interstitial Cu in amorphous Ta₂O₅, total charge +2, sample mean over the set of cells / PBEsol on r2SCAN geometries (remark: not checked against measurements; a learned potential made the glass) / Em for migration 10 Å away from the lowest-energy site 1.45 eV